Relaxed structures from a DFT study of one Ne atom in amorphous MgAl2O4

They can include metastable forms, forms that only their symmetry keeps from distorting, and reference structures, such as a clean host or a free molecule. Many lattices were held, and may come from another functional. Learned potentials proposed many of the starting structures, and made any amorphous part.

A cell of the film (30 Al, 15 Mg and 60 O atoms), relaxed in r2SCAN+rVV10:
105
Lattice="10.4466 0.2226 -0.0944 0.2246 10.2154 -0.1457 -0.094 -0.1439 10.696" pbc="T T T"
O 3.365 5.029 -0.096
O 5.987 5.379 0.019
O 10.441 0.915 0.137
O 1.757 8.666 0.069
Mg 2.968 7 0.16
O 9.972 6.057 0.443
Mg 2.48 0.199 0.507
O 4.832 7.895 0.651
Al 5.813 3.819 0.786
Al 3.18 3.461 0.864
Mg 0.456 4.236 1.031
O 7.573 7.575 1.005
Al 6.061 6.764 1.09
O 5.629 1.175 1.434
Mg 7.06 9.45 1.395
O 3.058 1.785 1.58
Al 9.796 1.452 1.704
O 9.712 3.217 1.678
Al 9.024 6.905 1.666
O 7.119 3.357 1.885
O 8.223 0.715 2.116
O 4.598 3.973 2.05
O 2.683 6.902 2.134
Mg 1.36 8.394 2.072
O 1.973 4.114 2.237
O 3.029 9.635 2.242
O 9.915 8.212 2.329
Al 4.201 0.623 2.567
Al 6.869 1.736 2.606
Mg 4.247 8.081 2.712
Al 8.557 3.915 2.8
O 5.767 6.474 2.847
O 8.588 5.673 2.925
O 5.634 9.505 2.889
Al 2.472 5.518 3.126
O 0.458 1.1 3.256
Mg 2.077 2.477 3.343
Al 5.16 4.882 3.418
O 7.823 8.028 4.019
O 8.705 2.778 4.141
Al 9.537 8.601 4.067
Mg 2.306 10.047 4.096
O 3.492 1.259 4.173
O 6.234 1.546 4.233
O 1.175 5.952 4.215
Al 7.306 6.342 4.159
O 0.892 8.786 4.194
O 3.716 5.121 4.338
O 6.596 4.654 4.359
Mg 6.904 9.744 4.452
Al 9.761 1.412 4.576
O 3.243 8.265 4.721
O 9.011 10.191 4.826
Al 1.605 7.467 5.122
O 1.868 3.294 5.271
Mg 7.083 3.05 5.384
Al 4.675 1.384 5.521
Al 1.305 4.901 5.631
O 10.088 7.76 5.734
O 5.425 9.91 5.796
O 0.506 0.954 6.007
O 7.726 6.287 5.998
Al 4.431 8.455 6.008
O 10.136 4.851 6.12
O 5.233 2.928 6.18
O 5.173 6.886 6.177
Mg 4.381 4.931 6.278
O 2.075 6.334 6.519
Al 9.361 6.368 6.531
Al 1.66 2.158 6.596
Mg 10.177 9.708 6.591
O 8.289 2.857 6.931
O 3.185 1.332 6.991
Al 6.506 6.521 7.268
O 3.384 8.769 7.407
Al 9.581 3.897 7.644
O 0.87 3.02 7.949
O 3.602 4.279 8.028
O 0.897 8.516 8.01
Mg 5.198 3.053 8.115
O 5.912 5.082 8.064
Al 2.268 7.311 8.067
O 8.63 0.076 8.198
O 9.254 5.705 8.237
Al 2.973 0.137 8.271
Al 8.077 1.772 8.32
O 6.829 7.893 8.313
O 6.441 1.732 8.871
O 3.829 6.935 9.017
Al 7.962 9.042 9.028
O 1.464 0.519 9.125
Mg 2.017 4.327 9.078
O 9.295 2.767 9.186
O 1.304 6.181 9.205
Al 4.534 5.297 9.289
Al 10.058 6.625 9.542
Mg 5.158 8.421 9.502
Al 0.496 9.227 9.627
O 4.022 0.07 9.718
Al 0.459 1.894 9.66
O 9.459 8.309 9.684
Al 5.491 1.023 10.249
O 6.79 9.73 10.15
O 4.732 2.745 10.34
O 1.472 3.05 10.509

A cell of the film with one added Ne (30 Al, 15 Mg, 1 Ne and 60 O atoms), relaxed in r2SCAN+rVV10:
106
Lattice="10.2753 0.0118 -0.1929 0.0118 10.4758 -0.1255 -0.1924 -0.1262 10.6715" pbc="T T T"
O 5.121 3.686 -0.085
Mg 6.187 0.293 -0.029
O 3.019 1.391 0.001
O 1.723 3.534 0.233
Mg 9.913 3.916 0.19
O 8.019 4.668 0.28
O 10.112 1.658 0.369
Al 5.617 7.733 0.412
O 3.869 8.066 0.413
O 7.178 2.045 0.485
O 9.832 8.559 0.684
Al 6.64 3.673 0.807
Al 2.037 5.21 0.773
O 1.821 6.987 0.803
Mg 3.378 10.072 0.779
Al 8.338 9.344 1.161
O 7.202 8.038 1.37
Al 2.1 2.155 1.49
O 5.263 10.341 1.47
O 0.416 5.2 1.755
Al 3.36 7.167 1.924
O 1.892 0.359 1.992
O 3.273 5.31 2.123
Mg 0.378 7.239 2.071
O 5.116 7.083 2.194
O 8.052 0.155 2.447
Mg 9.979 1.063 2.386
O 3.546 2.582 2.379
O 6.233 4.182 2.522
O 0.815 2.689 2.771
Al 4.359 4.037 2.845
Al 6.276 0.171 3.021
Al 6.512 7.67 2.981
O 2.293 8.118 3.021
Al 0.476 4.32 3.256
Al 1.872 9.831 3.285
O 10.161 7.245 3.744
Al 7.425 4.667 3.832
O 0.226 10.172 3.775
O 9.19 4.448 3.93
O 6.278 9.131 3.872
O 5.702 1.479 4.015
O 7.404 6.488 4.02
Mg 3.572 1.761 4.224
O 3.031 10.417 4.431
Ne 4.923 6.097 4.512
O 4.269 3.671 4.604
O 1.393 5.001 4.67
Mg 1.708 7.194 4.757
Al 8.9 7.062 4.88
Al 10.017 9.589 5.13
Al 5.748 2.597 5.374
O 6.784 4.087 5.354
O 8.555 8.658 5.486
O 3.455 7.712 5.598
Al 0.014 4.627 5.798
Mg 6.561 8.976 5.779
O 1.906 2.392 5.93
Al 3.187 9.489 5.894
Mg 2.913 4.301 5.967
O 1.189 8.769 5.956
O 9.724 0.519 6.326
O 9.517 3.26 6.3
O 9.454 6.086 6.305
O 4.419 1.881 6.491
O 6.856 1.713 6.568
O 4.857 9.716 6.641
Al 0.37 1.994 6.738
Mg 6.262 5.392 6.701
Al 4.197 7.079 7.027
O 4.316 5.33 7.114
O 6.038 7.363 7.066
Al 5.614 0.752 7.347
Al 2.839 1.786 7.339
O 1.321 4.831 7.275
Mg 7.948 3.102 7.414
O 2.581 0.013 7.492
O 7.171 9.795 7.585
Al 8.675 0.206 7.735
Mg 1.313 8.966 7.91
Al 0.081 5.85 8.097
O 7.163 4.675 8.201
O 3.209 7.744 8.288
O 1.083 2.068 8.372
Al 6.728 8.29 8.465
O 3.267 3.119 8.555
O 9.891 9.758 8.561
O 8.482 1.676 8.666
Mg 3.888 9.579 8.7
O 0.556 7.329 8.933
Al 1.556 3.842 8.999
O 4.988 0.936 9.059
O 8.1 7.307 9.143
Mg 4.376 4.928 9.156
O -0.161 4.621 9.318
Al 7.365 5.633 9.629
Al 9.55 8.335 9.592
O 2.535 5.425 9.737
O 5.575 8.835 9.662
Mg 1.016 0.631 9.848
O 2.055 9.34 9.808
Al 4.041 2.234 9.894
Al 2.321 7.422 9.88
O 5.735 6.208 10.011
Al 8.367 1.242 10.341
O 7.884 10.016 10.283

A cell of the film with one added Ne (30 Al, 15 Mg, 1 Ne and 60 O atoms), relaxed in r2SCAN+rVV10:
106
Lattice="10.2753 0.0118 -0.1929 0.0118 10.4758 -0.1255 -0.1924 -0.1262 10.6715" pbc="T T T"
O 5.147 3.664 -0.128
Mg 6.171 0.302 -0.041
O 3.033 1.378 0.015
O 1.697 3.51 0.204
Mg 9.9 3.866 0.168
O 8.014 4.621 0.22
Al 5.663 7.718 0.181
O 10.106 1.587 0.36
O 7.193 2.001 0.49
O 3.997 7.911 0.591
Al 1.976 5.211 0.725
O 9.697 8.427 0.709
Al 6.648 3.633 0.79
O 1.818 7.001 0.795
Mg 3.398 10.041 0.815
Al 8.201 9.212 1.176
O 6.948 7.942 1.424
O 5.249 10.355 1.447
Al 2.135 2.172 1.506
O 0.371 5.197 1.72
O 1.907 0.357 2.001
O 3.162 5.231 2.056
Al 3.36 7.063 2.064
Mg 0.391 7.232 2.093
O 8.007 0.047 2.428
Mg 9.98 1.012 2.351
O 3.571 2.63 2.396
O 6.264 4.173 2.489
O 0.798 2.683 2.739
Al 4.367 4.141 2.859
O 4.863 6.741 2.911
Al 6.247 0.144 3.012
O 2.235 8.107 3.025
Al 6.31 7.58 3.104
Al 0.477 4.322 3.226
Al 1.872 9.826 3.296
Al 7.423 4.68 3.811
O 10.154 7.254 3.764
O 0.23 10.178 3.788
O 9.2 4.491 3.92
O 6.226 9.125 3.874
O 5.69 1.464 4.004
O 7.374 6.481 4.088
Mg 3.587 1.776 4.211
Ne 8.558 1.879 4.199
O 3.044 10.412 4.43
O 4.306 3.725 4.608
O 1.398 4.995 4.649
Mg 1.711 7.172 4.767
Al 8.887 7.054 4.887
Al 10.036 9.557 5.131
O 6.822 4.046 5.321
Al 5.758 2.594 5.35
O 8.561 8.656 5.496
O 3.475 7.683 5.584
Al 0.011 4.623 5.773
Mg 6.57 8.985 5.757
O 1.924 2.377 5.913
Mg 2.927 4.314 5.938
Al 3.201 9.463 5.88
O 1.211 8.748 5.97
O 9.764 0.485 6.348
O 9.544 3.247 6.293
O 9.472 6.083 6.306
O 6.863 1.696 6.541
O 4.428 1.877 6.474
Mg 6.276 5.379 6.616
O 4.867 9.708 6.643
Al 0.392 1.976 6.725
Al 4.223 7.049 7.001
O 6.059 7.349 7.019
O 4.338 5.305 7.085
Al 5.621 0.754 7.328
Al 2.852 1.771 7.321
O 1.338 4.816 7.261
Mg 7.966 3.063 7.389
O 2.588 -0.007 7.494
O 7.206 9.784 7.56
Al 8.72 0.171 7.75
Mg 1.333 8.935 7.93
O 7.189 4.654 8.116
Al 0.105 5.838 8.083
O 3.265 7.7 8.308
O 1.09 2.042 8.364
Al 6.761 8.276 8.39
O 3.266 3.099 8.546
O 9.924 9.736 8.622
O 8.472 1.634 8.674
Mg 3.902 9.577 8.656
O 0.568 7.315 8.937
O 4.99 0.925 9.041
Al 1.548 3.811 8.98
Mg 4.366 4.879 9.104
O 8.091 7.279 9.117
O -0.159 4.612 9.303
Al 7.391 5.57 9.556
Al 9.54 8.282 9.613
O 5.573 8.825 9.572
O 2.535 5.412 9.72
Mg 1.048 0.613 9.876
Al 4.041 2.218 9.886
O 5.749 6.15 9.915
Al 2.371 7.372 9.903
O 2.161 9.28 9.852
Al 8.364 1.161 10.344
O 7.839 9.935 10.292

A cell of the film with one added Ne (30 Al, 15 Mg, 1 Ne and 60 O atoms), relaxed in r2SCAN+rVV10:
106
Lattice="10.2753 0.0118 -0.1929 0.0118 10.4758 -0.1255 -0.1924 -0.1262 10.6715" pbc="T T T"
Mg 6.146 0.368 -0.053
O 5.109 3.725 -0.103
O 3.028 1.412 0.032
O 1.707 3.542 0.224
Mg 9.895 3.904 0.197
O 8.005 4.688 0.248
Al 5.646 7.769 0.168
O 10.083 1.646 0.366
O 7.147 2.082 0.432
O 3.982 7.952 0.587
Al 1.981 5.242 0.745
O 9.676 8.488 0.712
Al 6.624 3.704 0.793
O 1.807 7.035 0.807
Mg 3.386 10.082 0.826
Al 8.168 9.32 1.115
O 6.917 8.036 1.395
O 5.235 10.417 1.443
Al 2.123 2.202 1.526
O 0.377 5.223 1.737
O 1.874 0.384 2.003
O 3.176 5.277 2.073
Al 3.354 7.113 2.07
Mg 0.39 7.253 2.117
O 7.98 0.233 2.328
Mg 9.954 1.069 2.369
O 3.549 2.654 2.43
O 6.245 4.219 2.5
O 0.786 2.713 2.748
Al 4.355 4.157 2.876
O 4.852 6.838 2.926
Al 6.246 0.235 2.995
O 2.217 8.148 3.032
Ne 8.66 8.592 3.048
Al 6.312 7.645 3.096
Al 0.472 4.351 3.25
Al 1.856 9.867 3.308
Al 7.421 4.715 3.818
O 0.212 10.205 3.823
O 9.187 4.464 3.93
O 6.283 9.206 3.862
O 5.688 1.531 4.002
O -0.031 7.076 4.028
O 7.399 6.527 4.076
Mg 3.568 1.819 4.262
O 3.028 -0.032 4.558
O 4.307 3.767 4.628
O 1.425 4.944 4.681
Mg 1.768 7.174 4.783
Al 8.931 7.025 4.935
Al 10.07 9.596 5.196
O 6.82 4.099 5.336
Al 5.762 2.644 5.356
O 8.623 8.638 5.538
O 3.506 7.714 5.587
Al 0.026 4.618 5.791
Mg 6.6 9.019 5.753
O 1.923 2.383 5.933
Al 3.209 9.492 5.883
Mg 2.936 4.327 5.973
O 1.246 8.77 5.982
O 9.539 3.246 6.29
O 9.768 0.509 6.384
O 9.459 6.053 6.352
O 6.854 1.742 6.542
O 4.418 1.911 6.469
Mg 6.28 5.417 6.64
O 4.877 9.741 6.638
Al 0.396 1.996 6.75
Al 4.238 7.089 7.015
O 6.072 7.387 7.028
O 4.343 5.345 7.104
Al 5.617 0.792 7.32
Al 2.856 1.793 7.342
O 1.341 4.821 7.288
Mg 7.962 3.1 7.384
O 2.594 0.017 7.5
O 7.214 9.822 7.546
Al 8.725 0.201 7.786
Mg 1.35 8.959 7.947
O 7.185 4.682 8.14
Al 0.111 5.845 8.106
O 3.262 7.736 8.314
O 1.095 2.063 8.388
Al 6.769 8.326 8.393
O 3.264 3.136 8.553
O 9.932 9.757 8.638
O 8.483 1.683 8.669
Mg 3.899 9.615 8.662
O 0.574 7.333 8.942
O 4.969 0.973 9.032
Al 1.547 3.83 9.005
Mg 4.357 4.92 9.114
O 8.091 7.321 9.128
O -0.159 4.63 9.329
Al 7.385 5.616 9.567
Al 9.559 8.297 9.619
O 5.564 8.874 9.561
O 2.531 5.448 9.736
Mg 1.033 0.641 9.903
Al 4.029 2.263 9.901
O 5.74 6.196 9.914
Al 2.37 7.402 9.915
O 2.155 9.312 9.861
O 7.81 10.014 10.239
Al 8.34 1.239 10.343
